| compound | case | theory | remark | lower limit of log10 of the uptake rate on H-terminated Si(110) over that on SiO2 (400 °C) | lower limit of log10 of the uptake rate on H-terminated Si(110) over that on SiO2 (500 °C) | lower limit of log10 of the uptake rate on H-terminated Si(110) over that on SiO2 (600 °C) | upper limit of log10 of the uptake rate on H-terminated Si(110) over that on SiO2 (400 °C) | upper limit of log10 of the uptake rate on H-terminated Si(110) over that on SiO2 (500 °C) | upper limit of log10 of the uptake rate on H-terminated Si(110) over that on SiO2 (600 °C) |
|---|---|---|---|---|---|---|---|---|---|
| Si(110), with one H on each top Si atom versus amorphous SiO2 with 4.1 OH per nm² | initial uptake of SiH3Cl with no inhibitor, precursor at 10 Pa | transition-state theory on rev-vdW-DF2//r2SCAN+rVV10 (no better than guessing on published processes) | this method missed its lab check on sticking probabilities; first steps on ideal surfaces, not a film's selectivity; one patch of a glass that a learned potential made; the limits are for a further step that takes 1 s or no time; the slab has a lower form; this approach missed its lab check on selectivity | -9.1 | -7.8 | -6.8 | -7.0 | -6.0 | -5.3 |